Computed values

trigonal Au₃Cu₄InSn₈ (space group P3m1) | DFT-r2SCAN | lattice constant a: 4.211 Å | lattice constant c: 22.64 Å
CdHg2Te3 (space group Cc), Tl substituting for Cd, 1 in 6 | DFT-r2SCAN | lattice constant a: 8.062 Å | lattice constant b: 14.01 Å | lattice constant c: 8.088 Å | mean distance from the doped site to its 4 nearest neighbours: 2.999 Å | change in volume per atom: 1.317 %
tetragonal CrNi₃ (space group P4/mmm), Ni-site Co (Co_Ni) (next to 12 Ni), 1 in 27 | DFT-PBEsol | lattice constant a: 2.429 Å | lattice constant c: 7.108 Å | mean distance from the doped site to its 12 nearest neighbours: 2.454 Å | change in volume per atom: 0.096 %
orthorhombic CaSn₂Te₃ (space group Immm) | DFT-HSE06 | lattice constant a: 4.521 Å | lattice constant b: 6.357 Å | lattice constant c: 13.59 Å | density: 5.616 g/cm³ | mean distance to the nearest neighbour: 3.178 Å | shortest distance between two atoms: 3.178 Å
tetragonal PbTiO₃, Pb-site Sc (Sc_Pb), 1 in 8 | DFT-r2SCAN | lattice constant a: 3.823 Å | lattice constant c: 4.516 Å | change in volume per atom: -0.385 %
AgGaSTe (space group I212121) | DFT-r2SCAN | lattice constant a: 5.862 Å | lattice constant b: 6.287 Å | lattice constant c: 11.16 Å
FePd6In (space group P4/mmm), Cd substituting for In, 1 in 4 | DFT-PBEsol | lattice constant a: 3.904 Å | lattice constant c: 7.757 Å | mean distance from the doped site to its 12 nearest neighbours: 2.805 Å | change in volume per atom: -0.176 %
tetragonal Ti₂WAl (space group P4/mmm) | DFT-r2SCAN | lattice constant a: 3.250 Å | lattice constant c: 6.099 Å
trigonal RaCd₂As₂ (space group P-3m1), As-site Si (Si_As), 16.7% Si | DFT-r2SCAN | lattice constant a: 4.568 Å | lattice constant c: 7.968 Å | mean distance from the doped site to its 4 nearest neighbours: 2.688 Å | change in volume per atom: -0.152 %
cubic NbIr₇ (space group Fm-3m), Ir-site Ni (Ni_Ir) (next to 12 Ir), 1 in 28 | DFT-r2SCAN | lattice constant a: 7.730 Å | mean distance from the doped site to its 12 nearest neighbours: 2.739 Å | change in volume per atom: -0.562 %
Pd4Au3, (001) film, about 10 Å thick ({110} on the underlying cubic axes) | DFT-PBEsol | lattice constant a: 2.798 Å | lattice constant b: 3.946 Å | mean distance to the nearest neighbour: 2.731 Å | height between the outermost atoms: 8.251 Å
CdHg2SeTe2 (space group C2), In substituting for Cd, 1 in 4 | DFT-r2SCAN | lattice constant a: 7.652 Å | lattice constant b: 4.699 Å | lattice constant c: 10.44 Å | mean distance from the doped site to its 4 nearest neighbours: 2.997 Å | change in volume per atom: -0.934 %